Calculated properties

compound & symmetry & case & method & cleavage energy [J m-2] \\
\hline
rhombohedral BiSbSe2Te & R-3m & nanosheet, 1-layer-thick film & PBE+D3(BJ) & 0.43 \\
PdTa2S4Se2 & C2/m & sheet, 2 layers & PBE+D3(BJ) & 0.54 \\
rhombohedral SSeW & R3m & nanosheet, 1-layer-thick film & PET-OMat-S+D3(BJ) (machine-learned potential) & 0.54 \\
BiInSe3 & R3m & sheet, 3 layers & MACE-MPA-0+D3(BJ) (machine-learned potential) & 0.38 \\
beta-GaS & P6_3/mmc & nanosheet, 4-layer-thick film & PET-OMAD-S+D3(BJ) (machine-learned potential) & 0.46 \\
MoReS4 & Pmma & sheet, 1 layer & PBE+D3(BJ) & 0.58 \\
trigonal HfSe6Zr2 & P-31m & nanosheet, 2-layer-thick film & LDA & 0.27 \\
hexagonal PbTe2Zn & P6_3mc & nanosheet, 3-layer-thick film & PET-OMat-S+D3(BJ) (machine-learned potential) & 0.34 \\
monoclinic AsBi4ClTe4 & C2/m & nanosheet, 2-layer-thick film & PBE+D3(BJ) & 0.46 \\
rhombohedral GeS2Sb2Te2 & R3m & nanosheet, 1-layer-thick film & optB88-vdW & 0.70 \\
monoclinic MoSSe3W & Cm & nanosheet, 2-layer-thick film & r2SCAN+D3(BJ) & 0.45 \\
monoclinic BiSbTe3 & P2_1/m & nanosheet, 1-layer-thick film & PET-OMat-S+D3(BJ) (machine-learned potential) & 0.39 \\